DFT results

When Ca₃Hf₂S₇ (space group I4/mmm) is calculated with r2SCAN, the formation energy is -1.89 eV per atom. We ran r2SCAN+rVV10 on BaAu2Si (space group R3m) and found that its formation energy is -0.41 eV per atom. We ran PET-MAD-S 1.6 (machine-learned potential) on ordered Mg₀.₄Hg₀.₄Zn₀.₂Te (space group R3m) and found that its formation energy is -0.44 eV per atom. When Au₅In (space group R32) is calculated with r2SCAN+rVV10 (remark: doubtful: it includes the strain energy of another functional's geometry), the formation energy is -0.10 eV per atom. We ran HSE06 on Ba₂SrAlO (space group P4/mmm) and found that its formation energy is -1.11 eV per atom. We ran vdW-DF-C09 on Sn₂MgO₃ (space group P2₁/m) (remark: doubtful: it includes the strain energy of another functional's geometry) and found that its formation energy is -1.74 eV per atom. When PbSiO3 (α) is measured, the formation enthalpy is -1147.1 kJ/mol (298 K). When PbSiO₃ (space group Pmmn) is calculated with LDA (remark: doubtful: it includes the strain energy of another functional's geometry), the formation energy is -2.08 eV per atom. We ran SevenNet-l3i5 (machine-learned potential) on RuCu₅Al₄ (space group P3m1) and found that its formation energy is 0.02 eV per atom. When ordered Al₀.₅Ga₀.₅B₂ (space group C2/m) is calculated with SevenNet-l3i5 (machine-learned potential), the formation energy is 0.16 eV per atom. We ran r2SCAN on MgAl₂ZrO₆ (space group P-3m1) and found that its formation energy is -3.21 eV per atom. When CoPt₃ (space group Pmmn) is calculated with PBEsol, the formation energy is 0.00 eV per atom. When AgAlPbSe₄ (space group I-4) is calculated with r2SCAN, the formation energy is -0.50 eV per atom. When Au₃NiSn₃ (space group R-3) is calculated with PET-OMat-S (machine-learned potential), the formation energy is -0.07 eV per atom. We ran PET-OMAD-S (machine-learned potential) on Cu3AsCl3 (space group Pm) and found that its formation energy is -0.32 eV per atom. When LaCoGe₆ (space group P4/mmm) is calculated with HSE06, the formation energy is -0.05 eV per atom. When YCo₂B₂ (space group I4/mmm) is calculated with PBEsol, the formation energy is -0.62 eV per atom. We ran PET-MAD-S 1.6 (machine-learned potential) on AgCd₂GaS₄ (space group Pm) and found that its formation energy is -0.66 eV per atom. We ran PBEsol on Cr2Rh3 (space group I4/mmm) and found that its formation energy is -0.08 eV per atom. We ran HSE06 on SrPtGa₂Si (space group I4mm) (remark: doubtful: it includes the strain energy of another functional's geometry) and found that its formation energy is -0.73 eV per atom. When Ca₃Mg₂Li₂P₄ (space group P-3m1) is calculated with r2SCAN, the formation energy is -1.16 eV per atom. We ran HSE06 on PdInSn4 (space group P4/mmm) and found that its formation energy is -0.13 eV per atom. We ran r2SCAN on MgSc3Se (space group Cmmm) and found that its formation energy is -0.55 eV per atom. When CTe₂ (space group R-3c) is calculated with r2SCAN+rVV10, the formation energy is 1.15 eV per atom. When B₂AsSb (space group Aem2) is calculated with r2SCAN, the formation energy is 0.15 eV per atom.